PET-MAD-S 1.6+D3(BJ) (machine-learned potential) run on rhombohedral BaCaNCl in R3m, no. 160 finished: E_form = -1.8 eV/atom
DFT-PBE run on hexagonal NbWS₄ in P6̄m2, no. 187 (remark: doubtful: it includes the strain energy of another functional's geometry) finished: E_form = -0.9 eV/atom